First-principles data

NbIr3(100) on a ZrGe2(010) substrate | r2SCAN+rVV10 | work of separation 5.41 J/m² | shortest distance across 2.50 Å | contact potential 0.711 eV
Ca3SiO(001) contacted by TaSi2(10-10) | r2SCAN+rVV10 with HSE06 band edges (remark: this method failed a lab check: a barrier's change between two metals on one substrate) | electron barrier 0.740 eV | hole barrier -0.187 eV
AlN(10-10)/ScTaO4(110) heterojunction, fit 2 | r2SCAN+rVV10 with HSE06 band edges | valence offset (film less substrate) 1.06 eV | conduction offset (film less substrate) 0.916 eV
Tl(10-11) on a monoclinic ZrO2(11-1) substrate | r2SCAN+rVV10 | shortest distance across 2.67 Å | interface dipole -0.217 eV
Fm-3m Cs2PbCl6(111) on Fm-3m CaF2(111) | r2SCAN+rVV10 | work of separation 0.299 J/m² | shortest distance across 3.15 Å | interface dipole -0.261 eV
HoHg(100) on a TiN(100) substrate | r2SCAN+rVV10 | work of separation 1.98 J/m² | shortest distance across 2.33 Å | contact potential 0.493 eV
Ti2O(01-11) on a NdGa2(10-11) substrate | r2SCAN+rVV10 | work of separation 2.67 J/m² | shortest distance across 2.58 Å | contact potential -0.292 eV
AlAs0.5Sb0.5/InP (substrate: InP(001)) | HSE06 + spin-orbit coupling | electron barrier from the first layer into the second -0.621 eV | hole barrier from the first layer into the second 0.439 eV | calculated first layer's gap 1.57 eV | calculated second layer's gap 1.38 eV
MoO3(100)/KF(100) heterojunction | r2SCAN+rVV10 with HSE06 band edges | valence offset (film less substrate) -1.09 eV | conduction offset (film less substrate) -6.28 eV
Ti3Al(0001) on a BaMg2Sb2(0001) substrate | r2SCAN+rVV10 (remark: this method failed a lab check: work of separation) | work of separation 1.74 J/m²
LaNbO4(110) on a MgSb2O6(001) substrate | r2SCAN+rVV10 | work of separation 1.57 J/m² | shortest distance across 1.94 Å | interface dipole -2.21 eV
Nb(100) on a ferroelectric orthorhombic HfO2(100) substrate | r2SCAN+rVV10 (remark: this method failed a lab check: work of separation) | work of separation 2.28 J/m²
Ta5N6(0001) on a SrS2(001) substrate | r2SCAN+rVV10 | shortest distance across 2.35 Å | interface dipole -1.83 eV
R-3m RbPrSe2(10-11) on P-3m1 Ag2BaS2(10-11), fit 2 | r2SCAN+rVV10 | work of separation 0.602 J/m² | shortest distance across 3.10 Å | interface dipole -0.115 eV
P-3m1 PdTe2(0001) on P-3m1 CaMg2N2(0001) | r2SCAN+rVV10 | shortest distance across 2.97 Å | interface dipole 1.60 eV
F-43m ZnS(110) on Pnma YAlO3(001) | r2SCAN+rVV10 | work of separation 1.43 J/m² | shortest distance across 2.01 Å | interface dipole 0.888 eV